{"formula": "pyrite-type MgTe2", "sg": "Pa-3", "xc": "rev-vdW-DF2", "calculated E_gap [eV]": 1.0}
{"formula": "B2 Ca5 Li2 N6", "sg": "P2/m, monoclinic", "xc": "r²SCAN", "cell volume per atom [Å3/atom]": 14}
{"formula": "Ac2 Au2 Sn1 Zn1", "sg": "Pmma, orthorhombic", "xc": "r²SCAN", "bulk elastic modulus [GPa]": 65}
{"formula": "ordered Mg0.5Zn0.5Se", "sg": "Pmc21, orthorhombic", "xc": "r²SCAN", "net magnetic moment μ [μB per atom]": 0.0}
{"formula": "TaO(AsO4)", "sg": "P4/n", "xc": "PBE", "rigidity modulus [GPa]": 57.3, "E-modulus [GPa]": 132}
{"formula": "Co2 Cr3 Lu1 S8", "sg": "R-3m, rhombohedral", "xc": "r²SCAN", "max. atomic moment [μB]": 2.69, "Js [T]": 0.14, "energy gain of the FM state over the most stable alternative spin configuration [meV per magnetic atom]": -73}
{"formula": "In1 Sc1 Se1 Te1", "sg": "R3m, rhombohedral", "xc": "r²SCAN+rVV10", "rigidity modulus [GPa]": 25.2, "E-modulus [GPa]": 63}
{"formula": "As2S3", "sg": "P31m", "expt.": "As2S3 (amorphous): optical gap 2.4 eV (298 K, Tauc gap, approximate, optical absorption)", "xc": "HSE06", "calculated E_gap [eV]": 2.1}
{"formula": "Al1 Cr1 Mg1 O4", "sg": "Imma, orthorhombic", "xc": "r²SCAN+U", "max. atomic moment [μB]": 2.44, "Js [T]": 0.00, "energy gain of the FM state over the most stable alternative spin configuration [meV per magnetic atom]": -15.6}
{"formula": "Fe3 Rh1 Ti4", "sg": "Im-3m, cubic", "xc": "PBE", "net magnetic moment μ [μB per atom]": 0.1}
{"formula": "Mg2 Th1", "sg": "P6/mmm, hexagonal", "xc": "r²SCAN", "net magnetic moment μ [μB per atom]": 0.0}
{"formula": "Ga1 Sb1 Te3", "sg": "R3m, rhombohedral", "xc": "PBE+D3", "cell volume per atom [Å3/atom]": 29}